Calculated properties

compound	space group	theory	r2SCAN ratio of the larger to the smaller of the average electron and hole effective masses
double perovskite barium indium niobate	-	derived from a calculation of effective masses (r2SCAN on HSE06's structure, without spin-orbit coupling)	1.14
double perovskite Ba2ZnMoO6	-	derived from a calculation of effective masses (r2SCAN on HSE06's structure, without spin-orbit coupling)	1.54
double perovskite Ba2CdTeO6	-	derived from a calculation of effective masses (r2SCAN on HSE06's structure, without spin-orbit coupling)	9.46
Ba2LuNbO6	Fm-3m	derived from a calculation of effective masses (r2SCAN on HSE06's structure, without spin-orbit coupling)	2.51
thallium cadmium fluoride	Pm-3m	derived from a calculation of effective masses (r2SCAN on HSE06's structure, without spin-orbit coupling)	1.77